Computed values

Formula; Space group; Case; Theory; Remark; Result; lab value
C11b AlCr₂; -; uniaxially strained by +0.5% along [001]; DFT (r2SCAN); -; mean ε_trans -0.127 %; -
PbZnO2; P4mm; -; LAK; doubtful: it includes the strain energy of another functional's geometry; E_f -1.40 eV atom⁻¹; -
C₁₈H₁₂N₄; P-1; (001) biaxial strain, ε = -1.5%; r2SCAN+D3(BJ); -; theoretical electronic band gap 1.59 eV; -
BaBiSr; I4/mmm; -; PET-OMat-S (machine-learned potential); -; average volume per atom 42.7 Å^3/atom; -
CuGa₂PSe₂; I-4m2; -; PET-OMAD-S (machine-learned potential); -; "second-order elastic constant C44 45.59 GPa; Poisson's ratio (Voigt–Reuss–Hill average) 0.299; vL (polycrystal) 4.745 km s⁻¹; aggregate shear-wave velocity VS 2.541 km s⁻¹; θD^el 306.4 K"; -
Cu₂NiPd₃; P4/mmm; -; DFT (PBEsol); -; "second-order elastic constant C13 188.6 GPa; second-order elastic constant C33 193.7 GPa; second-order elastic constant C44 121.8 GPa; largest local spin magnetic moment μ_spin 0.847 μB; Poisson's ratio (Voigt–Reuss–Hill average) 0.396"; -
AuInPd₄; C2/m; (001) biaxial strain, ε = -0.8%; DFT (r2SCAN); -; "density of electronic states g(E) within roughly 0.2 eV on either side of the Fermi level 0.410 states/eV per atom; strain energy 1.134 meV atom⁻¹; average of the two in-plane principal stresses (tension taken as positive) -1.418 GPa"; -
Al₃Ga₂N₅; Imm2; sheared by +4.5% between the [001] and [100] axes; hybrid DFT (HSE06); -; "⟨dNN⟩ 1.888 angstrom; shortest Al–neighbor distance in the first coordination shell 1.873 angstrom; distance from aluminum to the furthest atom in its first coordination sphere 1.915 angstrom"; -
AgAuBr₄; C2/m; -; rev-vdW-DF2; doubtful: the gap is so narrow that the bands may be crossed or inverted; theoretical electronic band gap 0.12 eV; -
LaCdPTe; R-3m; -; SevenNet-0 (machine-learned potential); without LO-TO splitting; highest optical phonon frequency at Γ 233 1/cm; -
H₈Ni₃O₁₂P₂; P2₁/c; -; PBEsol+SOC; -; "largest local spin magnetic moment μ_spin 1.613 μB; largest magnitude of the atomic orbital moment μL 0.154 μB"; -
AlBiBr₆; R-3; -; DD-r2SCANH; -; "E_onset (α = 10 μm⁻¹) 4.033 eV; reflectance R at λ = 589 nm 15.69 %; RI at 589 nm 2.312; k (589 nm) 0.000; RI at 193 nm 1.270; k (193 nm) 1.343"; -
Ag₂BaSe₄Sn; P2; -; DFT (r2SCAN); -; E_f -0.76 eV atom⁻¹; -
MoRe₂Se₂Te₄; P3m1; -; vdW-DF-C09; -; "density of electronic states g(E) within roughly 0.2 eV on either side of the Fermi level 0.633 states/eV per atom; spin polarization P close to the Fermi level 18.06 %; largest local spin magnetic moment μ_spin 0.603 μB"; -
B₂F₈Ta; C2/m; -; r2SCAN+D3(BJ); -; E_f -2.48 eV atom⁻¹; -
lead metaborate; Cccm; -; MACE-MPA-0 (machine-learned potential); -; E_f -2.17 eV atom⁻¹; PbB2O4 (phase not stated): formation enthalpy = -1550 kJ/mol, or -2.295 eV/atom
Al₂S₂Se₃; Cm; -; r2SCAN+rVV10; doubtful: it includes the strain energy of another functional's geometry; E_f -0.69 eV atom⁻¹; -
Ge₂HfSi; Amm2; -; DFT (r2SCAN); -; density of electronic states g(E) within roughly 0.2 eV on either side of the Fermi level 0.447 states/eV per atom; -
MgZnV2O6; Amm2; spins parallel; DFT (r2SCAN); -; total magnetic moment per atom 0.20 μB per atom; -
Ca4ZnTe5; R-3m; -; vdW-DF-cx; -; theoretical electronic band gap 1.05 eV; -
TaW₂; Fd-3m; -; DFT (r2SCAN); -; average volume per atom 17.3 Å^3/atom; -
B₄Nb₃Ta; Pm-3m; uniaxially strained by -0.8% along [110]; r2SCAN+D3(BJ); -; "density of electronic states g(E) within roughly 0.2 eV on either side of the Fermi level 0.206 states/eV per atom; strain energy 0.895 meV atom⁻¹; stress along the uniaxial loading direction (positive for tension) -2.969 GPa"; -
GaPbPt₄Y₂; P-31m; -; DFT (r2SCAN); -; average volume per atom 19.9 Å^3/atom; -
Ir₂MnNd₂; C2/m; lattice fixed to that of La₂MnIr₂; DFT (PBEsol); -; "⟨dNN⟩ 2.737 angstrom; avg. NN distance at the Nd site (15 neighbors) 3.329 angstrom"; -